Simulation summary

Crystal  Space group  Case  Theory  Frequency of the lowest Γ-point optical mode (negative values denote imaginary frequencies) [cm-1]
As3PS6  Pm  -  rVV10  49.22
SrCaRh$_4$Sn$_4$  Cmmm, no. 65  +3% uniaxial strain along [001]  hybrid DFT (HSE06)  56.53